## argutite (germanium dioxide), (100) face, thickness t = 6.6 Å
PBEsol results
E_vac − E_CBM: 6.07 eV

## YSc₃InN₅ [I4mm], (110) face, thickness t = 4.6 Å
LDA results
E_vac − E_CBM: 2.79 eV

## Pb₂SnS₂Se [P3m1], (11-20) face, thickness t = 4.3 Å
PBE results
E_vac − E_CBM: 3.23 eV

## Cd₂Hg₂SeTe₃ [R3m], (11-20) face, thickness t = 9.3 Å
PBE results
E_vac − E_CBM: 4.32 eV